Simulation summary

the learned potential PET-MAD gives potassium tetrasilicate (P-3, #147) a ΔE<sub>MLIP</sub> (lowest alternative structure found minus the crystal, each at its MLIP-relaxed geometry) of 32 meV/atom.
the learned potential PET-MAD predicts that LiRuGe (P4/nmm) has a ΔE<sub>MLIP</sub> (lowest alternative structure found minus the crystal, each at its MLIP-relaxed geometry) of -20 meV/atom.